Zr5Al2Sb (space group #69), neutral missing aluminum atom, 32-atom cell by LAK (remark: doubtful: the average over energy may be far from the value at the Fermi level itself, and can even change the other way) → mean density of states in a window of roughly ±0.4 eV centred on EF 0.937 states/eV per atom
FeAl6Si2 (space group P-62m), Ga substituting for Si, 1 in 6 by vdW-DF-cx → mean density of states in a window of roughly ±0.4 eV centred on EF 0.385 states/eV per atom